Simulation summary

At the PBE level, In4PAs2Sb in R3m (-2.25% biaxial strain in the (0001) plane, other dimensions held) shows a nearest-neighbor distance averaged over all atoms of 2.632 Å, a shortest bond length from P to its first coordination sphere of 2.553 Å and a first-shell P bond distance (max.) of 2.610 Å.

At the PBEsol level, SnTi₂Sr₃O₉ in P4/mmm (uniaxial [001] strain of -2.4%, laterally clamped) shows a nearest-neighbor distance averaged over all atoms of 2.096 Å, a shortest bond length from O to its first coordination sphere of 1.877 Å and a first-shell O bond distance (max.) of 2.012 Å.